Computed values

H-passivated Ge(111) (one H per top Ge atom) in which 4.8 H/nm² have been swapped for Br, 1.25 nm² cell
functional: r²SCAN+rVV10
q_Br from Bader charge analysis, averaged over added Br with 1 Ge in the first coordination shell: -0.44 e
d_Br-Ge (avg.), added Br bound to 1 Ge: 2.324 Å

rearranged bare monoclinic ZrO₂(001) after adsorption of 5.6 HBr/nm², 1.07 nm² cell
functional: r²SCAN+rVV10
remark: a rebuilt layer, which a real surface needn't reach
q_Br from Bader charge analysis, averaged over added Br with 1 Zr in the first coordination shell: -0.67 e
d_Br-Zr (avg.), added Br bound to 1 Zr: 2.753 Å

a rearranged form of α-cristobalite SiO2(101) with NH2, after adsorbing 0.6 HF per nm², 1.63 nm² cell
functional: r²SCAN+rVV10
remark: the surface is metastable, as it has a lower form
q_H from Bader charge analysis, averaged over added H with 1 N in the first coordination shell: 0.34 e
d_H-N (avg.), added H bound to 1 N: 1.013 Å

initially uncovered monoclinic-phase WO₃ (001) facet following adsorption of 1.8 HBr per square nanometre, 1.08 nm² cell
functional: r²SCAN+rVV10
q_Br from Bader charge analysis, averaged over added Br with 1 W in the first coordination shell: -0.43 e
d_Br-W (avg.), added Br bound to 1 W: 2.494 Å

hexagonal 4H-SiC(11-20), initially bare, with Br adsorbed at 7.5 per nm², 1.07 nm² cell
functional: r²SCAN+rVV10
q_Br from Bader charge analysis, averaged over added Br with 1 Si in the first coordination shell: -0.68 e
d_Br-Si (avg.), added Br bound to 1 Si: 2.218 Å

(0001) surface of GaN, three quarters of its topmost gallium atoms capped by NH₂ and the remainder by NH₃, following adsorption of 3.8 HCl per square nanometer, 1.05 nm² cell
functional: r²SCAN+rVV10
remark: a rebuilt layer, which a real surface needn't reach; the polar slab has an unscreened field
q_H from Bader charge analysis, averaged over added H with 1 N in the first coordination shell: 0.42 e
d_H-N (avg.), added H bound to 1 N: 1.033 Å

rearranged form of fluorinated α-Al2O3(1-102), with terminal F and bridging F, after adsorbing 6.6 HF per nm², 1.22 nm² cell
functional: r²SCAN+rVV10
remark: a rebuilt layer, which a real surface needn't reach
q_H from Bader charge analysis, averaged over added H with 1 O in the first coordination shell: 0.65 e
d_H-O (avg.), added H bound to 1 O: 0.980 Å

initially bare Ru(10-10), after adsorbing 13.1 S per nm², 0.92 nm² cell
functional: r²SCAN+rVV10
remark: a rebuilt layer, which a real surface needn't reach; r2SCAN+rVV10's magnetism here may be an artefact
q_S from Bader charge analysis, averaged over added S with 3 Ru in the first coordination shell: -0.39 e
d_S-Ru (avg.), added S bound to 3 Ru: 2.304 Å